* orthorhombic BiSnCaBa in Pmmm, no. 47: GGA-PBEsol average volume per atom 32.3 A^3/atom
* arsenopyrite-type iridium dinitride, under uniaxial strain of -0.75% in the [100] direction: GGA-PBEsol average volume per atom 9.0 A^3/atom
* triclinic Al2BeTe3Se in P1, no. 1: r²SCAN static εr 9.0
* orthorhombic Cu3Ir in Pmmm, no. 47: r²SCAN+SOC average volume per atom 12.4 A^3/atom
* NaCeS2 in R-3m: LDA maximum local spin moment 0.818 μ_B
* KTlInNbTe4 in I222: HSE calculated minimum direct band gap 1.611 eV
* tetragonal InScN2 in P4/nmm, no. 129: r²SCAN lattice parameter a 3.246 Å, c-axis lattice parameter 9.181 Å, density 6.448 g/cm3, mean distance to the closest neighbouring atom 2.249 Å, minimum first-shell coordination distance d_min of N 2.203 Å, largest N–ligand distance in the first coordination shell 2.344 Å
* orthorhombic Ti2PbO5 in Pmmn, no. 59, at p = 3 GPa: HSE calculated minimum direct band gap 3.568 eV
* orthorhombic Rh2CaB2 in Fddd, no. 70: GGA-PBEsol electron-phonon coupling parameter 0.218, electron mean free path at room temperature 10.70 nm
* trigonal PdIrBaO6 in P312, no. 149, biaxially strained by -0.8% in the (0001) plane: MACE-MPA-0 (machine-learned potential) lowest zone-centre optic mode frequency (negative when imaginary) 82.40 1/cm
* trigonal Mg5CaAs4 in P-3m1, no. 164: PET-MAD-S 1.6 (machine-learned potential) ΔEf -0.95 eV per atom
* monoclinic PtSnZrS6 in Cm, no. 8: PET-OMat-S (machine-learned potential) (remark: doubtful: it includes the strain energy of another functional's geometry) ΔEf -0.73 eV per atom
* monoclinic Zn2Ti3ZrN2 in Pm, no. 6: PET-OMat-S (machine-learned potential) average volume per atom 14.0 A^3/atom
* tetragonal BaB2C2 in I4/mcm, no. 140: HSE calculated bandgap 0.42 eV
* ilmenite-type zinc metagermanate in R-3, no. 148, biaxially strained by -2.4% in the (0001) plane: LDA calculated minimum direct band gap 2.815 eV
* NaLaAuBi in F-43m: HSEsol calculated bandgap 0.29 eV
* tetragonal InCd2AuS4 in I-42m, no. 121: HISS conduction-band effective mass 0.16 mₑ
* NbSi in P213: MACE-MPA-0 (machine-learned potential) average volume per atom 16.3 A^3/atom
* rhombohedral NiTiSi4 in R-3m, no. 166: PET-OMAD-S (machine-learned potential) average volume per atom 14.4 A^3/atom
* rhombohedral Zn5Co in R32, no. 155: PBEsol+SOC density of states within about 0.2 eV of the Fermi energy 0.438 states/eV per atom
* In4AlAs5 in I-4: MACE-MPA-0 (machine-learned potential) (remark: without LO-TO splitting) highest-frequency Γ mode without LO–TO splitting 326 1/cm
* tetragonal SnAlMn in I4mm, no. 107: LDA (remark: without LO-TO splitting) highest-frequency Γ mode without LO–TO splitting 371 1/cm
* tetragonal AlGaN2 in I-42d, no. 122: LDA average volume per atom 10.9 A^3/atom
* tetragonal V3Ti in P4/mmm, no. 123: GGA-PBEsol (remark: without LO-TO splitting) highest-frequency Γ mode without LO–TO splitting 263 1/cm